Simulation summary

GGA-PBEsol gives WN (space group P-6m2) (on the lattice of NbN) a mean density of states in a window of roughly ±0.2 eV centred on E_F of 0.538 states/eV per atom and an average band velocity magnitude at E_F of 6.657 10⁵ m/s.
r²SCAN predicts that orthorhombic Cd4ZnTe5 (space group Imm2, #44) (ε_biax = -1% in the (001) plane) has a longest center-to-vertex distance in the Te coordination polyhedron of 2.837 Å and an out-of-plane strain normal to (001) of 1.283 %.
GGA-PBE gives trigonal Sc2InBN4 (space group P3m1, #156) (under 8 GPa) a computed E_gap of 1.3 eV.
optB88-vdW+U predicts that tetragonal SnZnO2 (space group P4mm, #99) (under 1.5 GPa) (remark: doubtful) has a harmonic mean of the directional hole effective masses of 1.060 m_e.